AgPt in P4/mmm
functional: GGA-PBEsol
volume per atom: 16 Å³ per atom

(100)-oriented Ga3PAs2 surface in Imm2, film 5.9 angstroms in thickness
functional: GGA-PBEsol
specific surface energy: 0.8 J/m2

ZrTiS3Se in P3m1, Hf substituting for Zr, 1 in 4
functional: PBE0
computed widest band gap in the vicinity of the Fermi level: 1.386 eV
computed occupied-unoccupied gap: 1.386 eV

TaNbAsP in Pmm2
functional: GGA-PBE
bulk modulus K: 183 GPa

WMoS2Se2 in P3m1, S_{Mo} (q = 0) defect, 24-atom simulation cell
functional: PBE+D3(BJ)
remark: doubtful: the moment doesn't fit the electron count, so bands are partly filled on this k-mesh
net spin magnetization integrated over the cell: 0.563 μ_B
maximum site-projected spin moment: 0.058 μ_B

Sr3CaHf2Sn2O12 in P-4
functional: r²SCAN
remark: doubtful: it includes the strain energy of another functional's geometry
ΔH_mix relative to Sr2HfSnO6 (I4/m) and Ca2HfSnO6 (I4/m): 3.868 meV atom⁻¹

WS2 in P63/mmc, isolated sheet, 1 monolayer
functional: PBE+D3(BJ)
CBM effective mass: 0.31 m_e

HfTiN in Cmmm, (010) surface, 7.5 Å film
functional: GGA-PBE
average nearest-neighbor distance: 2.128 Å
vertical distance between the film's topmost and bottommost nuclei: 6.557 Å
closest atom–atom distance: 2.093 Å

CdSc2S4 in I-4, Zn_{Sc} defect (site 2 of 2), site fraction 1/10
functional: GGA-PBE
cell length a: 5.763 Å
cell length c: 11.47 Å
average bond length at the dopant site (4 nearest neighbors): 2.364 Å
relative change in mean atomic volume: -1.089 %

GaAlNP in P3m1, (11-20) surface, 3.5 Å film
functional: WC
remark: doubtful: it includes the strain energy of another functional's geometry
specific surface energy: 0.6 J/m2

Al2CS in P3m1, Sn_{Al} defect (4-fold site), site fraction 1/18
functional: SCAN
remark: doubtful: it includes the strain energy of another functional's geometry
energy of substitution: 3.9 eV

(110)-oriented InP surface, film 6.2 angstroms in thickness
functional: GGA-PBE
remark: doubtful: it includes the strain energy of another functional's geometry
specific surface energy: 0.6 J/m2
experimental value: surface energy = 0.86 J/m² (single crystal, (110) face, indentation bend fracture)